Computed values

Within PBEsol, a neutral S vacancy in rock-salt CdS (space group Fm-3m) (32-atom cell) is found to have a computed energy gap between occupied and unoccupied states of 0.000 eV.
Within GFN1-xTB (tight binding), SiGe<sub>7</sub> (space group Amm2) is found to have a computed energy gap between occupied and unoccupied states of 0.079 eV.
Within HSE03, Mn substituting for Sn (site 3 of 4) in SnGe (space group P3m1) (1 in 16) (remark: doubtful: the moment doesn't fit the electron count, so bands are partly filled on this k-mesh) is found to have a computed energy gap between occupied and unoccupied states of 0.000 eV, a net spin magnetization integrated over the cell of 3.5 μ_B and a largest atomic spin magnetic moment of 4.160 μ_B.
Within r²SCAN+rVV10, a neutral Bi-on-Ga antisite in GaAlBi<sub>2</sub> (space group P-4m2) (supercell of 32 atoms) is found to have a computed energy gap between occupied and unoccupied states of 0.000 eV.